Computed values

* Si(100)-(2×1):F with one F per dimer Si atom, recoil ejection of Si from the surface, kick along the outward normal to Si, 4 Si-Si bonds to the surface, 2.71 Å below the highest atom, 1.18 nm² cell at 0 K, one trajectory at 13.61 eV recoil: r2SCAN molecular dynamics greatest force pulling the Si back 5.74 eV/Å, rise of the Si at the greatest force 0.72 Å, angle of its flight from the normal (as the Si comes clear) 12 degrees, kinetic energy of its lateral motion (as the Si comes clear) 0.06 eV, kinetic energy of the slab (as the Si comes clear) 1.70 eV, largest displacement in the slab (as the Si comes clear) 1.87 Å